First-principles data

Calculations on BaSr2S3 (space group C2/m) with HSE06 hybrid DFT yield a volumetric mass density of 3.865 g cm⁻³, an average distance from each atom to its closest neighbor of 3.043 Å, a cell parameter a of 7.548 Å, a b of 13.07 Å, a unit-cell edge length c of 7.550 Å and a β (conventional cell) of 109.5 °.
Calculations on Sb3S4 (space group P63/m) with r2SCAN meta-GGA yield a volumetric mass density of 4.637 g cm⁻³, an average distance from each atom to its closest neighbor of 2.672 Å, a cell parameter a of 10.43 Å, a unit-cell edge length c of 3.755 Å and a mean first-shell distance ⟨R⟩ for the S site of 2.776 Å.